Simulation summary

wurtzite AlN (P63mc), +1.6% biaxial strain in the (10-10) plane by PBE+D3(BJ) => static dielectric constant 8.7; vs measured: unstrained AlN (wurtzite, P63mc): static permittivity = 9.14 (average)
cubic Ge3N4 (I-43d) by DFT (PBEsol) => static dielectric constant 12.3; vs measured: Ge3N4 (amorphous): static permittivity = 8 (CVD film)